At the rMS-RPBEl level, L12 Fe₃Ga shows a magnetization M of 1.78 μB/atom.
At the PBEsol+DMFT level, CrTa₄ (I4/m, No. 87) shows a largest local d moment surviving at long times in the paramagnet of 0.200 μ_B, a largest instantaneous d-shell moment m_inst of 1.868 μ_B and a QP mass enhancement of 1.054.